Computed values

gas-phase TS for protolytic formation of Hf(OH)4 from Hf(CH3O)(OH)3 and H2O with release of CH3OH, along the singlet reaction coordinate
functional: ωB97X-D3(BJ)
d(H–O) of the forming bond: 1.16 Å
MBO(H···O) for the bond being formed: 0.52

β-gallia, substitutional Pd on the Ga site, charge 0, spin 1/2, on the Ga site with 6 O at a mean 2.00 Å, about C1 symmetry, nucleus: O with 2 Ga at 1.84 to 1.95 Å and 1 Pd at 2.02 Å, 2.02 Å from the atom with the most spin
functional: r²SCAN on HSE06 geometries
nuclear quadrupole coupling constant of ¹⁷O: 6.60 MHz
∫(ρ↑ − ρ↓) dV over the atom's Voronoi cell: 0.026 electrons

amorphous In-Ga oxide (In:Ga = 1:5), O atom (bonded to 2 In and 1 Ga; 3.80 Å from the defect) at an O vacancy with one H 4.1 Å away (charge +1; as H on metal; the missing O was bonded to 3 Ga; the metals nearest to the vacant site are Ga at 2.2 Å, Ga at 2.6 Å, Ga at 2.9 Å, Ga at 3.1 Å and Ga at 3.1 Å)
functional: LAK on r²SCAN geometries
remark: such values missed their lab check; a learned potential made the glass
C_Q (e²qQ/h) of ¹⁷O: 4.22 MHz

amorphous InGaO_x (In/Ga = 2/1), In atom (bonded to 5 O; 3.89 Å from the defect) at an O vacancy (charge 0; the missing O was bonded to 1 In and 2 Ga; nearest metals Ga at 1.7 Å, Ga at 2.0 Å, In at 2.4 Å, In at 2.9 Å and Ga at 3.7 Å)
functional: DFT-r2SCAN
remark: such values missed their lab check, which had only other elements; a learned potential made the glass; it may ionize in a larger cell
¹¹⁵In NQCC (C_Q): 179 MHz
EFG asymmetry parameter η: 0.78

OH-terminated α-cristobalite SiO2(101) with 4.9 single Si-OH groups per nm², band of the antisymmetric deformation of CH3 bonded to C (2 modes per cell) at the reacting site after the step O-MoCl4* + BEt3 → O-MoEtCl3* + BEt2Cl (earlier: MoCl5 binds at O-H and loses Cl as HCl), supercell cross-section 1.6 nm²
functional: r²SCAN+rVV10
remark: such values missed their lab check in r2SCAN+rVV10; the product may have lower forms
harmonic vibrational frequency (intensity-weighted average): 1466 1/cm
harmonic frequency with H replaced by D: 1061 1/cm

COH(ads) → CO(ads) + H(ads) on C54-TiSi2(131) (Si/Ti termination, a < b < c)
functional: rev-vdW-DF2
r(O···H) of the scissile bond in the transition structure: 1.26 Å
rigid-slab imaginary frequency at the first-order saddle point, given as a positive number: 1385 1/cm
net charge on the adsorbate at the saddle point (Bader partitioning): -1.46 e
zero-point vibrational energy correction to the forward reaction barrier: -0.17 eV

aluminium nitride (AlN), substitutional Be on the Al site, charge 0, spin 1/2, about C3v symmetry, nucleus: Al with 4 N at 1.87 to 1.90 Å, 1.89 Å from the atom with the most spin, mean of 3 alike
functional: DD-PBE0 on HSE06 geometries
remark: the isotropic part lacks core polarization
²⁷Al Fermi contact coupling A_iso: -27.2 MHz
axial part b of the aluminum-27 hyperfine interaction (A∥ = A_iso + 2b): 1.05 MHz

CoSi [P213], P on Si's site near Si on Co's site
functional: RPBE
remark: not checked against measurements; may not be converged with the cell's size
formation energy relative to that of P on Co's site: -0.59 eV

substitutional F on the O site in amorphous In-Ga-O (In:Ga = 1:1), per-site values, averaged
functional: DFT-HSE06
remark: a learned potential made the glass; not checked against measurements; a lower hop is often missed; one hop doesn't show how mobile it is
lowest Em for one F hop, q = +1: 1.25 eV

substrate-free ZrO2 film with a thickness of 6 cation layers, cut parallel to the (010) plane of the polar Pca21 crystal, polar axis c, 2×1 cell, bare, 1 Al for Zr and 1 interstitial H per 54 Å² cell, dopants in the second cation layer
functional: r²SCAN+rVV10
remark: not checked against measurements; the k-mesh can miss a band edge
E_vac − E_VBM at the surface closest to the dopants: 7.84 eV
ionisation energy of the far face: 8.01 eV
surface electron affinity on the side of the slab closer to the dopants: 4.16 eV
depth of the conduction band minimum below the vacuum level of the far face: 4.33 eV
calculated electronic band gap (counting any surface states): 3.68 eV

reaction Ta(CH3)3Cl2* + H* → Ta(CH3)2Cl2* + CH4* on Al-terminated Al3Ta(110) precovered with 17.2 H per nm², cell cross-section 1.4 nm^2
functional: optB88-vdW//rev-vdW-DF2
remark: the same calculation in rev-vdW-DF2 missed its lab check on clean surfaces' barriers; the surface itself rearranges; the layer rearranges into a higher form than its reference, and a lower one may exist; the barrier may be too high, as the path starts above the reactants' lowest state; the search may have missed a lower arrangement of the layer; may include a further rebuilding of the surface
activation energy Ea (reference: reactants adsorbed separately): 2.87 eV

gas-phase reaction MoCp2 + Si(NH2)(OSiH3)3 → MoH(NHSi(OSiH3)3)Cp2, second reactant: a molecular model of an amino group on oxide; surface modeled: silicon oxynitride
functional: ωB97X-D3(BJ)
activation entropy ΔS‡ at 298 K and 1 bar (triplet pathway, relative to isolated reactants): -200.7 J/(mol K)
ΔZPE‡ relative to separated reactants (triplet path): -3.9 kJ mol⁻¹

amorphous GaZnO_x (Ga/Zn = 1/2), O atom (bonded to 4 Zn; 3.09 Å from the defect) at an O vacancy (charge 0; the missing O was bonded to 1 Ga and 2 Zn; nearest metals Zn at 1.3 Å, Ga at 1.6 Å, Zn at 1.7 Å, Zn at 3.4 Å and Ga at 3.5 Å)
functional: LAK on r²SCAN geometries
remark: such values missed their lab check; a learned potential made the glass
C_Q (e²qQ/h) of ¹⁷O: 1.83 MHz

the reaction CCCHCHCHCO* → CHCHCHCC* + CO* on Ir(100)
functional: harmonic transition-state theory on r²SCAN+rVV10//rev-vdW-DF2
remark: the same calculation in rev-vdW-DF2 missed its lab check on barriers
log10(kf/s⁻¹) at 200 °C: 9.6
log10(kf/s⁻¹) at 300 °C: 10.4
log10(kf/s⁻¹) at 400 °C: 11.0
log10 of the site-normalized backward rate constant in s⁻¹ at unit coverages, 300 °C: -0.4

intermediate in the aqueous cleavage of the Si-O bond of Si(OH)3-OSi(CH3)3 (a cluster model of a silylated oxide or low-k film) by acid hydrolysis with H3O⁺, 3 further explicit waters, etchant at 1 mol/L, associative path; at this point: adduct
functional: B3LYP-D4/C-PCM
Si(central)–O(leaving) bond length: 1.843 Å

bare cubic TaN(100), distorted, reaction H2 → H* + H* (dissociative adsorption), 1.54 nm² cell
functional: RPBE//r²SCAN+rVV10
remark: not checked against measurements; its electronic state is in doubt; other bonds change too; the ideal slab's distortion is peculiar to this cell
precursor-state adsorption energy before reaction (negative = bound): 0.17 eV
product energy referenced to the separated reactants: -0.73 eV

rhodium monosilicide (RhSi) [P213, no. 198], B20 structure, (001)[100] shear, other stresses relaxed
functional: RPBE
Cauchy shear stress at 1.4% shear strain: 1.27 GPa
Cauchy shear stress at 3.5% shear strain: 3.16 GPa
Cauchy shear stress at 7% shear strain: 6.15 GPa
Cauchy shear stress at 10.5% shear strain: 8.72 GPa
Cauchy shear stress at 14% shear strain: 10.5 GPa
Cauchy shear stress at 15.8% shear strain: 10.8 GPa

polar orthorhombic (Pca21) Hf0.5Zr0.5O2 with Gd on 6.25% of the cation sites and compensating vacancies on 1.56% of the O sites, (001) film at +2% biaxial strain, one quasi-random Hf15Zr15Gd2O63 cell, uniform polarization reversal with oxygen crossing the cation planes, through Pbcm
functional: r²SCAN+rVV10
remark: this method missed its lab check; real films switch at far lower fields
Ec (intrinsic, max. path slope, forward): 16.1 MV/cm
backward-switching intrinsic Ec, from the steepest gradient of the energy–polarization path: 15.4 MV/cm

NH2- and NH-covered beta-phase Si3N4(0001) (6.0 and 6.0 per nm², respectively), C atom (in C4H13N2Si; bonded to N and 3 C) of the adsorbed product of the step N-SiH2(NHtBu)* + NH2 → N-SiH(NH2)(NHtBu)* + H (earlier: SiH2(NHtBu)2 binds at N-H and loses NHtBu as tBuNH2), adsorption density 0.67 nm⁻²
functional: r²SCAN+rVV10
remark: the product may have lower forms
d_C-N: 1.47 Å
lower end of the C–C bond-length range: 1.53 Å
max. C-C bond distance: 1.54 Å
height h above the top non-H atom of the adsorbate-free slab: 3.1 Å

titanium monosilicide (TiSi) [Pnma, no. 62], interstitial Fe (Fe_i) diffusion, lattice constants b < c < a
functional: DFT-r2SCAN
net Bader charge of the Fe atom in the transition state: -1.10 e
m_Fe at the TS: 0 μ_B
relaxation volume at the saddle point: 15.4 Å³
minimum Fe-Ti distance at the transition state: 1.97 Å
minimum Fe-Si distance at the transition state: 2.16 Å

gas-phase dissociation Zr(OMe)4(NCMe) → Zr(OMe)3(NCMe) + OCH3, NCMe: acetonitrile
functional: PBE0-D3(BJ)//ωB97X-D3(BJ)
remark: not checked against measurements
0 K bond dissociation energy: 3.84 eV

niobium diboride (NbB2) [P6/mmm, no. 191], interstitial Pd (Pd_i) diffusion
functional: DFT-r2SCAN
remark: not checked against measurements; the ideal crystal is unstable in this method
in-plane migration barrier, (001) plane: 3.69 eV
Em (3D), upper bound: 3.78 eV
transition-state solution energy of Pd, highest saddle, vs. elemental bulk Pd: 10.48 eV
E_int − E_min, with E_int for the true interstitial and E_min for the lowest-energy form, on a host site: 3.57 eV
activation energy for migration as a true interstitial, with no stop on a host atom's site: 0.13 eV

AlCu3 [Pmmn, no. 59], unsupported (001) film with a thickness of 1.34 nm, made, with b longer than a, 12 atomic layers, Al/Cu-terminated top and bottom, cleaved 0.77 Å above the next Cu layer
functional: RPBE on rescaled r²SCAN geometries
remark: this method missed its lab check on elements' work functions
work function Φ: 4.28 eV

ferroelectric Pca21-phase Hf0.5Zr0.5O2 with uncompensated V_O (1.56% of O sites), (001) epitaxial film, biaxial strain of 0%, alloy modelled by one Hf16Zr16O63 SQS, spatially uniform switching by oxygen transit through the metal planes, via Pbcm
functional: DFT (LDA)
remark: not checked against measurements
barrier height for polarization switching: 135.9 meV per formula unit
energy of the switched state relative to the initial state, with the dopant sites unchanged: 0.0 meV per formula unit
spontaneous polarization Ps (half the switched charge along c): 65.7 μC cm⁻²

SnF4(001) facet, reaction Sn* + 4 F* + 4 H2O(g) → Sn vacancy + Sn(OH)4(g) + 4 HF(g) at a top Sn atom (originally bonded to 6 F), 1.65 nm^2 surface supercell
functional: HSE06-D3(BJ)//r²SCAN+rVV10
remark: r2SCAN+rVV10 missed its lab check on which materials etch
overall reaction energy per atom removed: 5.04 eV

a-InGaZnO4 cooled at a rate of 3 × 10¹² K/s, O atom (bonded to 1 In, 1 Ga and 1 Zn; 3.67 Å from the defect) at an O vacancy with one H 2.3 Å away (charge -1; as H on metal; the missing O was bonded to 2 In and 1 Ga; the metals nearest to the vacant site are Ga at 1.4 Å, In at 1.8 Å, In at 2.2 Å, Ga at 3.3 Å and Zn at 3.5 Å)
functional: HSE06 on r²SCAN geometries
remark: such values missed their lab check; a learned potential made the glass; metals trap two of the electrons, and in HSE06 such forms are almost never as stable as charge +1
C_Q (e²qQ/h) of ¹⁷O: 5.82 MHz

hafnium zirconate (HfZrO4) [Pc, no. 7], substitutional C on the O site adjacent to substitutional N on the O site, polar orthorhombic phase, Hf and Zr in alternate (001) planes, charge 0, spin 1/2, on the O site with 2 Hf and 2 Zr at a mean 2.19 Å and the O site with 2 Hf and 2 Zr at a mean 2.19 Å, about C1 symmetry, nucleus: Hf with 6 O at 2.02 to 2.22 Å and 1 N at 2.41 Å, 3.63 Å from the atom with the most spin
functional: PBEsol on HSE06 geometries
remark: the isotropic part lacks core polarization
isotropic component of the ¹⁷⁷Hf hyperfine tensor: 37.3 MHz
¹⁷⁷Hf dipolar HFC A_dip (A∥ = A_iso + 2A_dip): 2.19 MHz

bare Co(0001) slab, Al atom (bonded to 2 C, and to 3 Co of the surface) of intact adsorbed AlEt3, adsorption density 1.19 nm⁻²
functional: r²SCAN+rVV10
remark: partly dissociated, with a bond stretched by over 18%; at best metastable, as a reacted form is lower
min. Al-C bond distance: 1.98 Å
longest Al–C bond: 2.03 Å
distance from Al to the nearest surface Co atom: 2.45 Å
d_max(Al–Co_surf): 2.52 Å
height h above the top non-H atom of the adsorbate-free slab: 2.1 Å

monoclinic hafnium dioxide [P21/c, no. 14], substitutional Sc on the Hf site adjacent to substitutional Si on the Hf site, charge 0, spin 1/2, about C1 symmetry, nucleus: O with 1 Si at 1.73 Å and 1 Hf at 2.21 Å, with the most spin
functional: DFT-HSE06
remark: a lower, rearranged state exists
¹⁷O A_iso: -68.5 MHz
axial component of the ¹⁷O hyperfine tensor, (A∥ − A_iso)/2: -84.7 MHz
nuclear quadrupole coupling constant of ¹⁷O: 8.43 MHz
EFG asymmetry parameter η: 0.67
∫(ρ↑ − ρ↓) dV over the atom's Voronoi cell: 0.518 electrons
atomic s spin population ρs (PAW sphere): 0.012 electrons

TaC [Fm-3m], Sb migration by the interstitial mechanism
functional: RPBE on r²SCAN geometries
remark: not checked against measurements
barrier to long-range 3D migration: 4.16 eV
transition-state solution energy of Sb, highest saddle, vs. elemental bulk Sb: 16.99 eV
E_int − E_min, with E_int for the true interstitial and E_min for the lowest-energy form, on a host site: 3.27 eV
activation energy for migration as a true interstitial, with no stop on a host atom's site: 1.05 eV

Si(100)-2×1 saturated with one OH and one H per dimer (OH groups aligned on one side of the row), band of the bend of OH bonded to Si (mixed with the Si-O stretch of OH bonded to Si; motion of the slab's own bonds; one mode per cell) at the reacting site after the step O-H* + HfCl4 → O-HfCl3* + HCl, supercell cross-section 1.2 nm²
functional: DFT-PBEsol
remark: the product may have lower forms
wave number (harmonic): 862 1/cm

Rh(cyclo[CH2CH2CHCHCH2CHCHCH]) adsorbed on Rh(100)
functional: RPBE//rev-vdW-DF2
remark: the same calculation in rev-vdW-DF2 missed its lab check
reaction energy of formation from solid rhodium, gaseous CH4 and gaseous H2: 9.65 eV